First-principles data

C11b Hf2Cu, neutral H interstitial defect (H(i)), under -0.8% of biaxial strain in the (001) plane, 27-atom cell, Cu-rich by DFT-LDA (remark: doubtful: it includes the strain energy of another functional's geometry) => defect formation energy -0.7 eV